Calculated properties

Crystal  Symmetry  System  Theory  Result
BaPtO3  P6_3mc  -  derived from G0W0@HSE06  band gap increase from HSE06 to G0W0 0.83 eV
LiAlSi  F-43m  -  the RPA on a second structure type (on r2SCAN's orbitals)  ΔE_RPA (ZrBeSi-type phase − this phase) 195 meV atom⁻¹; absolute energy difference with respect to the ZrBeSi-type polymorph in the random-phase approximation 195 meV atom⁻¹
AgPS3  C2/m  (11-1) surface plane  r2SCAN+rVV10  surface energy γ 0.30 J/m²
Hf4ON  P2_1/c  -  r²SCAN  average volume per atom 15.3 A^3/atom